Computed values

Crystal & Space group & System & Method & Remark & Result \\
\hline
NiCuAl(100) & Imm2 & d_slab = 6.9 Å & DFT (PBEsol) & doubtful: it includes the strain energy of another functional's geometry & specific surface energy 2.14 J/m^2 \\
indium(III) nitride & - & neutral N interstitial (N_i), simulation box of 36 atoms & r2SCAN meta-GGA & doubtful: the moment doesn't fit the electron count, so bands are partly filled on this k-mesh & total magnetic moment per cell 1.653 μB; maximum site-projected spin moment 0.340 μB \\
V2MoO8 & - & Ti substituting for V (site 2 of 2) in a sheet, 1 in 6 & r2SCAN meta-GGA & doubtful & CBM depth below vacuum 8.60 eV \\
PdPtGe & Cm & As substituting for Ge (As_Ge) (next to 4 Pd and 5 Pt), 1 in every 9 substituted & optB88-vdW & - & N(E) within ~0.4 eV of EF 0.220 states/eV per atom \\
CdHg3I2Br6 & Pmm2 & - & MACE-MPA-0+D3(BJ) (machine-learned potential) & - & volume per atom 35.3 Å³ per atom \\
Pb2Sn2SeS5 & - & 2D sheet & DFT (PBE) & doubtful: it includes the strain energy of another functional's geometry & enthalpy of mixing from the two-dimensional end members PbSnSe3 and PbSnS3 of the same structure type 4.427 meV atom⁻¹ \\
silicon dioxide & - & slab model of the (001) surface, t ≈ 7 Å, outermost O atoms replaced with S & r2SCAN+rVV10 & - & computed E_gap 3.30 eV \\
Mg2CdZnO4 & P4/mmm & N substituting for O (next to 2 Cd and 4 Mg), 1 in 16 & r2SCAN meta-GGA & doubtful: the moment doesn't fit the electron count, so bands are partly filled on this k-mesh & computed widest DOS gap near the Fermi level EF 0.222 eV; computed HOMO-LUMO gap 0.000 eV \\
CdHgCa2S4 & P3m1 & P substituting for S (P_S) (next to 1 Ca and 3 Cd), 6.25% P-doped & DFT (PBE) & - & total magnetic moment per cell 1 μB; maximum site-projected spin moment 0.430 μB \\
ZrHfO4(001) & P2/c & d_slab = 5.3 Å & RPBE & doubtful: it includes the strain energy of another functional's geometry & specific surface energy 1.00 J/m^2 \\
chalcopyrite zinc silicon arsenide(110) & - & d_slab = 7.9 Å & RPBE & - & ionization potential 4.98 eV \\
Sc2YN3 & P-3m1 & neutral Y vacancy, 24-atom cell, from the pure elements & DFT (PBEsol) & - & formation energy 8.69 eV \\
ScGe2SbS5 & P3m1 & 2D sheet, layer count 2 & rVV10 & - & energy of cleavage 0.50 J/m^2 \\
HfGa(11-20) & P-6m2 & d_slab = 7.8 Å & r2SCAN meta-GGA & - & electron work function 3.15 eV \\
CdZnCl4 & C2/m & - & DFT-LDA & doubtful: it includes the strain energy of another functional's geometry & formation energy from the elements -1.25 eV per atom \\
Ge2Si & P3m1 & (11-20) surface, 5.9 Å film, hydrogen-capped & DFT (PBE) & - & ionization potential 4.66 eV \\